formula & symmetry & system & functional & biaxial modulus (at small strain) [GPa] \\
\hline
NbAl3 & I4/mmm & D022 structure, in biaxial tension in (001), equal strains in the plane, free along its normal & r²SCAN & 349 \\